crystal	case	functional	remark	result
amorphous In-Zn mixed oxide with a molar In-to-Zn ratio of 1:2	Zn atom (bonded to 5 O; to 4 O without the defect; 3.74 Å from the defect) at interstitial H (charge -1; as H on metal; nearest metals Zn at 1.8 Å, In at 2.0 Å, In at 2.1 Å, Zn at 2.9 Å and Zn at 2.9 Å)	r²SCAN	such values missed their lab check; a learned potential made the glass; usually not the lowest form at this charge; includes a lasting rearrangement of the glass	quadrupole coupling C_Q of ⁶⁷Zn -13.5 MHz; field-gradient asymmetry η 0.70
non-crystalline In–Ga–Zn oxide with [In]:[Ga]:[Zn] = 5:1:6	Zn atom (bonded to 5 O; 3.71 Å from the defect) at an O vacancy with one H 3.2 Å away (charge -1; as H on metal; the missing O was bonded to 1 In, 1 Ga and 1 Zn; the metals nearest to the vacant site are In at 1.7 Å, In at 2.0 Å, In at 2.3 Å, Zn at 2.3 Å and Zn at 3.7 Å)	r²SCAN	such values missed their lab check; a learned potential made the glass; the structure isn't a minimum in HSE06; metals trap two of the electrons, and in HSE06 such forms are almost never as stable as charge +1	quadrupole coupling C_Q of ⁶⁷Zn -13.2 MHz; field-gradient asymmetry η 0.54
amorphous Ga-Zn oxide (Ga:Zn = 1:2)	Zn atom (bonded to 3 O and 1 H; to 4 O without the defect; 1.69 Å from the defect) at an O vacancy with one H 3.9 Å away (charge -1; as H on metal; the missing O was bonded to 4 Zn; the metals nearest to the vacant site are Zn at 1.6 Å, Zn at 1.8 Å, Zn at 1.9 Å, Zn at 2.1 Å and Zn at 2.9 Å)	HSE06 on r2SCAN geometries	such values missed their lab check; a learned potential made the glass; it may ionize in a larger cell; metals trap two of the electrons, and in HSE06 such forms are almost never as stable as charge +1	quadrupole coupling C_Q of ⁶⁷Zn 20.1 MHz
amorphous In-Zn oxide (In:Zn = 1:3)	Zn atom (bonded to 5 O; 3.98 Å from the defect) at an O vacancy with one H 2.2 Å away (charge -1; as H on metal; the missing O was bonded to 1 In and 3 Zn; the metals nearest to the vacant site are Zn at 1.6 Å, In at 1.9 Å, Zn at 2.1 Å, Zn at 2.2 Å and Zn at 3.2 Å)	r²SCAN	such values missed their lab check; a learned potential made the glass; the structure isn't a minimum in HSE06; it may ionize in a larger cell; metals trap two of the electrons, and in HSE06 such forms are almost never as stable as charge +1	quadrupole coupling C_Q of ⁶⁷Zn 17.3 MHz; field-gradient asymmetry η 0.39